First-principles data

[DFT-LDA] tetragonal FeTaZr₂(110) surface (P4mm, no. 99), 10.9 Å thick film: magnetization M = 0.09 μB per atom
[MS0] A15 Mo: electronic DOS in a window of about ±0.2 eV centered on the Fermi energy = 0.512 states/eV per atom
[r2SCAN+SOC] orthorhombic Cu₂BaSi(100) surface (Pmmn, no. 59), 12.5 Å thick film: vacuum work function = 2.83 eV
[r²SCAN] rhombohedral Zn₂Co₃Nb₂ (R3̄m, no. 166): electronic DOS in a window of about ±0.2 eV centered on the Fermi energy = 0.456 states/eV per atom, spin polarisation of the electronic states near the Fermi level = -0.91 %, largest single-site spin moment (m_max) = 1.498 μ_B
[HSE] orthorhombic ordered Mg₀.₁Cd₀.₁Zn₀.₈O (Cmmm, no. 65): cell volume per atom = 10.2 Å³ per atom
[HSE] orthorhombic CoRb₂O₃(110) surface (Cmce, no. 64), 7.8 Å thick film (remark: not the ground state; doubtful: the cells may be in different spin or electronic states, so their differences needn't come from the stated change): VBM depth below vacuum = 4.29 eV
[DFT-LDA] HfNiAl5 (P4/mmm), Sc substituting for Hf, 1 in 4 (remark: doubtful: it includes the strain energy of another functional's geometry): ΔE_sub = -0.51 eV
[GGA-PBEsol] V5Mo2 (C2/m) (remark: without LO-TO splitting): maximum zone-center phonon frequency (no LO-TO splitting) = 283 cm⁻¹